DFT results

## PtNb2S4Se2 (space group C2/m)
HSE06+D3(BJ) results
remark: doubtful: it includes the strain energy of another functional's geometry
heat of formation: -0.97 eV per atom

## Zr3PbC (space group #63)
MACE-MPA-0 (machine-learned potential) results
mean atomic volume: 19.3 Å3/atom